First-principles data

Si(100)-(2×1), with one F on each dimer atom, etch step (*Si)2(*SiF)SiF + HF(g) → (*Si)(*SiF)SiF2 + *SiH (HF breaking the Si-Si back bond), 1.18 nm² cell by r2SCAN+rVV10 (remark: not checked against measurements) => adsorption energy before reaction (negative if bound) -0.42 eV, reaction energy (from the separated reactants to the product) -0.83 eV
α-cristobalite SiO2(101) with 4.9 single silanols per nm², reaction Sn-O-H* + HfCl4 → Sn-O-HfCl3* + HCl (next cycle's ligand exchange; following O-H* + SnCl4 → O-SnCl3* + HCl and then O-SnCl3* + H2O → O-SnCl2(OH)* + HCl and then O-SnCl2(OH)* + H2O → O-SnCl(OH)2* + HCl and then O-SnCl(OH)2* + H2O → O-Sn(OH)3* + HCl; the grafted Sn is bonded to one O and one OH of the surface), 1.63 nm² cell by r2SCAN+rVV10 (remark: not checked against measurements) => adsorption energy before reaction (negative if bound) -1.82 eV, reaction energy (from the separated reactants to the separated products) -0.33 eV, reaction energy (from the separated reactants to the separated products, at the best site found) -0.61 eV, reaction energy (from the separated reactants to the adsorbed products, before desorption) -0.76 eV, desorption energy of the gaseous product 0.42 eV